DFT results

formula & symmetry & case & functional & remark & result \\
\hline
MgLaAgP2 & P3m1 & on the lattice of MgLaAuP2 & r2SCAN meta-GGA & - & frequency of the lowest Γ-point optical mode (negative values denote imaginary frequencies) 90.84 cm⁻¹ \\
B3 Mo1 & R$\bar{3}$m & biaxially strained by +2.4% in the (0001) plane, cell otherwise fixed & CHGNet 0.3.0 (machine-learned potential) & - & frequency of the lowest Γ-point optical mode (negative values denote imaginary frequencies) 140.1 cm⁻¹ \\
Gd1 O4 Sr1 & Cm & - & HSE06 hybrid DFT & doubtful: the cells may be in different spin or electronic states, so their differences needn't come from the stated change & frequency of the lowest Γ-point optical mode (negative values denote imaginary frequencies) 95.85 cm⁻¹ \\
Cu1 Ga1 Mg1 Pt1 & F$\bar{4}$3m & - & PBEsol+SOC & - & frequency of the lowest Γ-point optical mode (negative values denote imaginary frequencies) 95.28 cm⁻¹ \\
CaBiN & Pmmn & - & r2SCAN meta-GGA & - & frequency of the lowest Γ-point optical mode (negative values denote imaginary frequencies) -53.14 cm⁻¹ \\
Mg3Zn2Se5 & R-3m & - & HSE06 hybrid DFT & - & frequency of the lowest Γ-point optical mode (negative values denote imaginary frequencies) 40.39 cm⁻¹ \\
Ca1 Ga1 Si1 Zn2 & I4mm & - & HSE06 hybrid DFT & - & frequency of the lowest Γ-point optical mode (negative values denote imaginary frequencies) 90.71 cm⁻¹ \\
Te4 Ti1 Zr1 & P2/m & -3% strain applied along the [001] axis & BEEF-vdW & - & frequency of the lowest Γ-point optical mode (negative values denote imaginary frequencies) 67.67 cm⁻¹ \\
WMoRu5Cu & Amm2 & - & SevenNet-0 (machine-learned potential) & - & frequency of the lowest Γ-point optical mode (negative values denote imaginary frequencies) 53.62 cm⁻¹ \\
Ba2 Ge1 O6 Zr1 & Fm$\bar{3}$m & - & GGA-PBEsol & - & frequency of the lowest Γ-point optical mode (negative values denote imaginary frequencies) 126.3 cm⁻¹; mean phonon thermal conductivity κ$_{ph}$ at a temperature of 300 K 8.837 W m-1 K-1; average lattice thermal conductivity of the isotopically pure crystal at 300 K 8.951 W m-1 K-1 \\
K2PbSnSb2 & P3m1 & on the lattice of K2PbSnAs2 & r2SCAN meta-GGA & - & frequency of the lowest Γ-point optical mode (negative values denote imaginary frequencies) 38.69 cm⁻¹ \\
Al3 Pd1 Sc2 & R$\bar{3}$m & - & HSE06 hybrid DFT & - & frequency of the lowest Γ-point optical mode (negative values denote imaginary frequencies) 124.9 cm⁻¹ \\